First-principles data

With GFN1-xTB (tight binding), we obtain for In2Ga3P4As (Cm, #8) (uniaxial [100] strain of -1%) an energy relative to the unstrained cell of 0.779 meV/atom and a uniaxial stress, positive in tension of -1.045 GPa.

With GGA-PBEsol, we obtain for Pt9AuSn2 (P4/mmm, #123) (+1% (001) biaxial strain) (remark: doubtful) an energy relative to the unstrained cell of 1.514 meV/atom.

With GFN1-xTB (tight binding), we obtain for InAl3As2P2 (P3m1) (-0.5% uniaxial strain along [11-20]) an energy relative to the unstrained cell of 0.134 meV/atom and a uniaxial stress, positive in tension of -0.374 GPa.

Calculations on TiMnO3 (R3c, #161) (-0.8% (0001) biaxial strain) with rigid-ion Morse (force field) yield an energy relative to the unstrained cell of 1.643 meV/atom and a mean in-plane stress, positive in tension of -3.038 GPa.

With r²SCAN, we obtain for foordite tin niobate (+1.5% (001) biaxial strain) an energy relative to the unstrained cell of 3.691 meV/atom and a mean in-plane stress, positive in tension of 3.254 GPa.

With CHGNet 0.3.0 (machine-learned potential), we obtain for La4As2SSe2 (C2/m, #12) (uniaxial [010] strain of -1%) an energy relative to the unstrained cell of 0.451 meV/atom and a uniaxial stress, positive in tension of -0.478 GPa.

With SevenNet-0 (machine-learned potential), we obtain for Cu3Pd3In2SnSb (Pm, #6) (+1.5% (001) biaxial strain) an energy relative to the unstrained cell of 2.517 meV/atom and a mean in-plane stress, positive in tension of 1.444 GPa.

With r2SCAN+D3(BJ), we obtain for HgP2 (P63/mmc, #194) (+3% biaxial strain in (0001), no Poisson relaxation) (remark: doubtful: two programs disagree under rev-vdW-DF2) an energy relative to the unstrained cell of 16.82 meV/atom.

With MACE-MPA-0 (machine-learned potential), we obtain for TiNbSi4 (F222, #22) (uniaxial [010] strain of -1.2%) an energy relative to the unstrained cell of 1.924 meV/atom and a uniaxial stress, positive in tension of -3.574 GPa.

With GGA-PBEsol, we obtain for AgC5N6H3 (P21/c, #14) (uniaxial [001] strain of -1.2%) an energy relative to the unstrained cell of 0.248 meV/atom and a uniaxial stress, positive in tension of -0.654 GPa.

With GGA-PBEsol, we obtain for In5GaAl2Sb8 (Cm) (+1% biaxial strain in the (001) plane) (remark: doubtful) an energy relative to the unstrained cell of 2.340 meV/atom.

Calculations on zincblende gallium(III) nitride (F-43m, #216) (+1.6% strain along [110], no Poisson relaxation) with PET-OMat-S+D3(BJ) (machine-learned potential) yield an energy relative to the unstrained cell of 3.178 meV/atom and a uniaxial stress, positive in tension of 5.415 GPa.